Simulation summary

1. Rb₂SiS₃ in C2/m, no. 12, boron substitutional on silicon, sublattice concentration 1/6: HSE06 lattice constant a 13.31 Å, lattice constant b 6.893 Å, lattice constant c 9.715 Å, mean distance from the doped site to its 4 nearest neighbours 1.924 Å, change in volume per atom -0.954 %